gaseous B2H6 was studied in PBE0-D3(BJ), where its shortest B-H distance (centre to ligand) equals 1.190 Å, its longest B-H distance (centre to ligand) equals 1.314 Å, its intrinsic atomic orbital charge on the central B equals -0.27 e, its Bader charge on the central B equals 1.82 e and its distance between the two central atoms equals 1.746 Å.

An F atom (bonded to C; one of 3 alike) of intact adsorbed CF3COOH on amorphous HfO2 with 6.7 OH per nm² (coverage 0.84 per nm²) was studied in HSE06 ΔSCF on r²SCAN+rVV10 geometries (remark: not checked against measurements; one small patch, and a learned potential made the glass; at best metastable, as a reacted form is lower; a bond of the surface opens), where its core-level F 1s binding-energy shift (relative to F bonded to C in gaseous CF3COOH) equals -2.02 eV.

the gas-phase reaction Al(EtCp) → Al(CH3) + cyclo[C(CH2)CHCHCHCH] was studied in r²SCAN-D4//PBE0-D3(BJ) (remark: not checked against measurements), where its reaction enthalpy at 298 K equals 260.4 kJ/mol.

C6* (chain) → CCCCC* + C* on Mo(321) (chain-C6: a chain of bare carbon atoms) was studied in r²SCAN+rVV10//rev-vdW-DF2 (remark: not checked against measurements), where its reaction energy (each species adsorbed separately) equals -0.34 eV.

antipolar orthorhombic (Pbca) Hf₀.₅Zr₀.₅O₂ where W fills 6.25% and charge-compensating vacancies fill 3.12% of the cation sites (zero pressure, one Zr₁₅Hf₁₄W₂O₆₄ SQS) was studied in r²SCAN+rVV10, where its effective coordination number of O equals 3.3 and its mean bond length of O equals 2.118 Å.

Within LDA, monoclinic (P21/c) ZrO2 with Si on 3.12% of the cation sites and uncompensated vacancies on 3.12% of the O sites (stress-free, one quasi-random Zr31SiO62 cell) (remark: not checked against measurements) is found to have a mean static permittivity (at fixed strain) of 20.3, a mean optical permittivity of 5.87, a lowest principal static permittivity (at fixed strain) of 17.4, a middle principal static permittivity (at fixed strain) of 20.4 and a highest principal static permittivity (at fixed strain) of 22.9.

Within r²SCAN with HSE06 band edges, S replacing N in sinoite (Si₂ON₂) (remark: the host's gap may be too narrow; the carriers probably lie mostly on the host's atoms; this method missed its lab check) is found to have a transition level above valence band (+1/-1) of 4.66 eV and a transition level below conduction band (+1/-1) of 1.96 eV.

One H2O molecule in fluorosilicate glass (SiOF) with 7% F (modelled as Si36F8O68) (at one cell's bottleneck, in a ring of 11 Si and 11 O atoms, centred 1.96 Å from the nearest atom of the undisturbed glass, closest contact H to O 2.30 Å) was studied in transition-state theory on r²SCAN+rVV10 (remark: not checked against measurements; the glass is a bond-switching model; may hold only below about 10^4 Pa; uncertain by an order of magnitude or more; a real film may be far more permeable), where its log10 of the permeability in mol/(m s Pa) (that cell's, dilute gas, 25 °C) equals -14.8.